Calculations on GeSi3 in R3m with DFT-r2SCAN yield a calculated band gap of 0.73 eV.
Calculations on Zn3P2O8 in C2/c with HSE06@PBE yield a calculated band gap of 5.30 eV.